First-principles data

HSE12s predicts that the (10-10) surface plane of intermetallic BaPt<sub>3</sub> [R-3m] (6.6 Å slab) has an E<sub>vac</sub> − E<sub>F</sub> of 3.6 eV.

r2SCAN meta-GGA predicts that a (111) film of VRu3 (about 9 Å thick, with Ir for the outermost Ru) has an E<sub>vac</sub> − E<sub>F</sub> of 5.0 eV.

r2SCAN meta-GGA gives the (100) surface plane of intermetallic BaAg<sub>2</sub>Al<sub>2</sub> [I4/mmm] (4.4 Å slab) an E<sub>vac</sub> − E<sub>F</sub> of 2.8 eV.

r2SCAN meta-GGA predicts that the (11-20) surface of alpha-CTa2 [P-3m1] (7.7 Å film) has an E<sub>vac</sub> − E<sub>F</sub> of 3.6 eV.

DFT (PBEsol) predicts that the (10-10) surface of Ti2Co3Ga [P-3m1] (7.1 Å film) has an E<sub>vac</sub> − E<sub>F</sub> of 4.1 eV.

DFT (PBEsol) predicts that the (10-10) surface plane of intermetallic IrCo [P-3m1] (9.2 Å slab) has an E<sub>vac</sub> − E<sub>F</sub> of 5.3 eV.

optB86b-vdW gives a (110) film of IrNiCuAl (about 8 Å thick) an E<sub>vac</sub> − E<sub>F</sub> of 5.0 eV.

HSEsol gives the (0001) surface plane of intermetallic Ta<sub>2</sub>NbCo<sub>9</sub> [R-3m] (18.5 Å slab) (remark: doubtful) an E<sub>vac</sub> − E<sub>F</sub> of 5.1 eV.

WC gives the (001) surface plane of scandium tungsten carbide Sc<sub>2</sub>W<sub>2</sub>C<sub>3</sub> [C2/m] (10.3 Å slab) an E<sub>vac</sub> − E<sub>F</sub> of 4.4 eV.

r2SCAN meta-GGA predicts that the (100) surface plane of Fe<sub>2</sub>MnGeN [I4/mcm] (7.7 Å slab) (remark: not the ground state; doubtful) has an E<sub>vac</sub> − E<sub>F</sub> of 4.0 eV.

rev-vdW-DF2 predicts that an isolated sheet of tantalum tungsten sulfide TaWS<sub>4</sub> [Pmmn] (3L) has an E<sub>vac</sub> − E<sub>F</sub> of 6.1 eV.

r2SCAN meta-GGA predicts that the (101) surface plane of intermetallic Rh<sub>5</sub>Pd [P4/mmm] (10.4 Å slab) has an E<sub>vac</sub> − E<sub>F</sub> of 4.8 eV.

HISS predicts that the (100) surface of RuCo2Ni2 [C2/m] (3.6 Å film) (remark: doubtful) has an E<sub>vac</sub> − E<sub>F</sub> of 4.2 eV.

HSE03 predicts that the (0001) surface plane of intermetallic CaMg<sub>3</sub>Cu<sub>3</sub> [P6<sub>3</sub>/m] (8.4 Å slab) has an E<sub>vac</sub> − E<sub>F</sub> of 3.5 eV.

DFT (PBEsol) predicts that the (11-20) surface plane of barium strontium platinum silicide BaSrPtSi [R3m] (10.7 Å slab) has an E<sub>vac</sub> − E<sub>F</sub> of 2.7 eV.

DFT (PBEsol) predicts that the (100) surface plane of intermetallic Fe<sub>2</sub>CoPdNi<sub>2</sub> [C2/m] (7.5 Å slab) has an E<sub>vac</sub> − E<sub>F</sub> of 4.4 eV.

r2SCAN meta-GGA gives the (110) surface plane of intermetallic V<sub>3</sub>Ir [Fm-3m] (4.2 Å slab) an E<sub>vac</sub> − E<sub>F</sub> of 4.7 eV.

HSE06 hybrid DFT predicts that the (100) surface plane of intermetallic CoPdNi<sub>2</sub> [I-4m2] (7.1 Å slab) has an E<sub>vac</sub> − E<sub>F</sub> of 4.3 eV.

DFT-LDA predicts that the (010) surface of SrAuIn [Pnma] (4.7 Å film) has an E<sub>vac</sub> − E<sub>F</sub> of 2.6 eV.

r2SCAN meta-GGA predicts that the (110) surface of Ti2CrAg [P4/mmm] (6.4 Å film) has an E<sub>vac</sub> − E<sub>F</sub> of 4.3 eV.

DFT (PBEsol) predicts that a neutral tellurium antisite on the chlorine site in a sheet of SbTeCl (supercell size: 36 atoms) (remark: doubtful) has an E<sub>vac</sub> − E<sub>F</sub> of 5.2 eV.

BEEF-vdW predicts that a (100) film of VW (about 8 Å thick) has an E<sub>vac</sub> − E<sub>F</sub> of 4.0 eV.

DFT (PBEsol) predicts that the (110) surface of Sc5Ir4Pd [P4/mmm] (4.5 Å film) has an E<sub>vac</sub> − E<sub>F</sub> of 3.8 eV.

r2SCAN meta-GGA predicts that the (0001) surface of Ca2RuZn6 [P-3m1] (5.8 Å film) has an E<sub>vac</sub> − E<sub>F</sub> of 3.8 eV.

r²SCAN+SOC predicts that the (001) surface plane of titanium molybdenum carbide Ti<sub>3</sub>MoC<sub>3</sub> [Cmcm] (8.6 Å slab) has an E<sub>vac</sub> − E<sub>F</sub> of 4.2 eV.

r2SCAN meta-GGA gives the (100) surface plane of YRu<sub>2</sub>GeSi [I4mm] (6.2 Å slab) an E<sub>vac</sub> − E<sub>F</sub> of 4.4 eV.

WC predicts that the (110) surface plane of chromium cobalt germanide CrCo<sub>2</sub>Ge [Fm-3m] (4.0 Å slab) has an E<sub>vac</sub> − E<sub>F</sub> of 4.4 eV.

HSEsol gives the (110) surface of Ag2Cu3Al8 [Cmmm] (13.7 Å film) an E<sub>vac</sub> − E<sub>F</sub> of 4.3 eV.

DFT (PBEsol) predicts that the (100) surface plane of intermetallic NbPd<sub>4</sub> [I4/m] (9.4 Å slab) has an E<sub>vac</sub> − E<sub>F</sub> of 4.5 eV.

HSEsol predicts that the (100) surface plane of intermetallic Zr<sub>3</sub>Fe [Cmcm] (8.1 Å slab) (remark: doubtful: the run may have ended in a false, metastable or unconverged electronic or spin state) has an E<sub>vac</sub> − E<sub>F</sub> of 3.2 eV.

mBEEF gives the (110) surface plane of intermetallic TiV<sub>2</sub>Cr [P4/mmm] (8.3 Å slab) an E<sub>vac</sub> − E<sub>F</sub> of 4.5 eV.

optB86b-vdW predicts that a (100) film of IrSn4 (about 13 Å thick, with Ga for the outermost Sn) has an E<sub>vac</sub> − E<sub>F</sub> of 4.3 eV.